{"formula": "Sn₃GeSi₂", "sg": "Cm", "case": "tin-site arsenic (site 2 of 6), 1 in 18", "xc": "r2SCAN meta-GGA", "cell parameter a [Å]": 14.06, "b-axis length [Å]": 4.277, "c [Å]": 12.11, "average distance from the impurity site to the 4 nearest atoms [Å]": 2.535, "relative change in volume per atom [%]": -0.385}
{"formula": "wurtzite MgSe", "sg": "P6₃mc", "case": "magnesium-site cobalt, 1 in 24", "xc": "HSE06 hybrid DFT", "cell parameter a [Å]": 4.220, "c [Å]": 6.804, "average distance from the impurity site to the 4 nearest atoms [Å]": 2.482, "relative change in volume per atom [%]": -0.562}
{"formula": "In3GaS4Te2", "sg": "Cm", "case": "Cl substituting for S (site 4 of 4), 1 in 12", "xc": "r2SCAN meta-GGA", "cell parameter a [Å]": 13.74, "b-axis length [Å]": 4.100, "c [Å]": 11.97, "average distance from the impurity site to the 2 nearest atoms [Å]": 2.481, "relative change in volume per atom [%]": 2.108}
{"formula": "rubidium cobalt sulfide Rb₂CoS₂", "sg": "Ibam", "xc": "DFT (PBEsol)", "remark": "not the ground state", "cell parameter a [Å]": 6.944, "b-axis length [Å]": 13.00, "c [Å]": 5.909}